Within r²SCAN, Y in dilute solid solution in hR24-WB3 is found to have a heat of solution of yttrium on the boron sublattice of 1.25 eV, an E_sol(Y_B) at the solubility limit of 3.96 eV, an Y_B defect relaxation volume ΔV_rel of 10.0 Å^3 and an Y_B–vacancy binding energy of 1.33 eV.